First-principles data

formula & case & functional & remark & result \\
\hline
substitutional Hf on the Si site near the interface of orthorhombic Hf$_{0.5}$Zr$_{0.5}$O$_{2}$(100) on amorphous SiO$_{2}$ & a-SiO$_{2}$ side, 1.2 Å from interface 2, site with 4 O nearest neighbors & HSE06 hybrid DFT & one site in one model; its rebonding leaves an atom further out short of a bond; involves a charge at which the stack's own anions bond to each other; this method missed its lab check & effective correlation energy U_eff at charge state +1 -0.60 eV \\
an O vacancy near the interface of HfO2 on Ge(001) & 1.1 Å into the amorphous HfO2 from interface 2, the lower (001) face of Ge against HfO2, at a site bonded to 1 Ge + 1 Hf & HSE06 hybrid DFT & one site in one model; includes a wider rearrangement of the stack; a nearby site is lower; a lower state of another sort isn't counted; not converged with the cell's size; this method missed its lab check & effective correlation energy U_eff at charge state -1 -0.52 eV \\
N_O in amorphous In-Ga-Zn-O (In:Ga:Zn = 2:2:1) & at an O site with original bond lengths of 1.86 and 1.92 Å (Ga–O) and 2.17 Å (In–O) & DD-PBE0 & a learned potential made the glass; not checked against measurements, and a related check on crystals missed; a single hole may be bound too weakly; one site in one model & effective Hubbard correlation energy U of the defect -0.09 eV \\
interstitial carbon close to the interface of SiO$_{2}$ with the (1$\bar{1}$00) face of 4H-SiC & 4H-SiC side of interface 2, 6.2 Å deep, C_1Si_2 in the +2 state, Si_4 in the -2 state & HSE06 hybrid DFT & one site in one model; this method missed its lab check & effective correlation energy U_eff at charge state +1 0.72 eV \\
near-interface V_Ge for HfO$_{2}$/SiO$_{2}$ on Si$_{0.75}$Ge$_{0.25}$(001) with the in-plane lattice constant of Si & depth 7.3 Å into Si$_{0.75}$Ge$_{0.25}$ from interface 4 (bottom Si$_{0.75}$Ge$_{0.25}$(001)/SiO$_{2}$ interface), bonded to 1 Ge and 3 Si & r2SCAN meta-GGA & one site in one model; a nearby site is lower; a lower state of another sort isn't counted; the defect moves or rebonds away from this site; not converged with the cell's size; the same calculation in HSE06 missed its lab check & effective correlation energy U_eff at charge state +1 0.27 eV; effective correlation energy U_eff at charge state 0 0.30 eV \\
V_O near the HfO$_{2}$/GaN(0001) interface & 1.5 Å inside the a-HfO$_{2}$ layer, measured from interface 2 with the N-face (000$\bar{1}$) of GaN, site bonded to 3 Hf atoms & TASK & one site in one model; a nearby site is lower; a lower state of another sort isn't counted; the defect moves or rebonds away from this site; a lower structure may be missing; the same calculation in HSE06 missed its lab check & effective correlation energy U_eff at charge state +1 2.39 eV \\
V_O near the a-SiO$_{2}$/β-Ga$_{2}$O$_{3}$(010) interface & a-SiO$_{2}$ side, 4.3 Å from interface 1, site with 2 Si nearest neighbors & HISS & one site in one model; a nearby site is lower; a lower state of another sort isn't counted; not converged with the cell's size; the same calculation in HSE06 missed its lab check & effective correlation energy U_eff at charge state +1 -2.03 eV \\
interstitial O near the interface of amorphous Al2O3 on bixbyite In2O3(001) & 2.7 Å into the amorphous Al2O3 from interface 2, bonded to 1 Al + 1 In + 1 O at charge +2, bonded to 3 Al at charge -2 & TASK & one site in one model; the defect moves or rebonds away from this site; its depth differs with its charge; the same calculation in HSE06 missed its lab check & effective correlation energy U_eff at charge state 0 1.48 eV \\
interstitial carbon close to the interface of Al$_{2}$O$_{3}$ with the (0001) face of 4H-SiC & Al$_{2}$O$_{3}$/4H-SiC(0001) Si-face interface 1, 3.1 Å into the amorphous Al$_{2}$O$_{3}$, neighbours 1 Al, 2 O at q = +2 and 4 Al at q = -4 & r2SCAN meta-GGA & one site in one model; includes a wider rearrangement of the stack; the defect moves or rebonds away from this site; its depth differs with its charge; the same calculation in HSE06 missed its lab check & effective correlation energy U_eff at charge state -2 -0.85 eV \\
single aluminum vacancy near the interface of fully strained Al$_{0.5}$Ga$_{0.5}$N on (0001)-oriented GaN & Al$_{0.5}$Ga$_{0.5}$N side of interface 2, which is the N-polar (000$\bar{1}$) face of GaN, 1.0 Å in, 4 N nearest neighbours & TASK & one site in one model; the same calculation in HSE06 missed its lab check & effective correlation energy U_eff at charge state -1 0.46 eV; effective correlation energy U_eff at charge state -2 0.36 eV \\
interstitial H atom in the vicinity of the a-Al$_{2}$O$_{3}$/a-SiO$_{2}$ interface & depth of 3.6 Å in amorphous SiO$_{2}$ from interface 1, 1 O neighbor(s) in charge state +1, 1 Si neighbor(s) in charge state -1 & r2SCAN meta-GGA & one site in one model; its depth differs with its charge; the same calculation in HSE06 missed its lab check & effective correlation energy U_eff at charge state 0 -2.97 eV \\
As monovacancy near the interface of HfO$_{2}$-capped, Ga-terminated GaAs(001) & 4.7 Å from interface 1 toward the GaAs bulk, top cation-terminated (001) GaAs/HfO$_{2}$ boundary, bonds to 4 Ga & HISS & one site in one model; the defect moves or rebonds away from this site; not converged with the cell's size; the same calculation in HSE06 missed its lab check & effective correlation energy U_eff at charge state -1 0.56 eV; effective correlation energy U_eff at charge state -2 -0.62 eV \\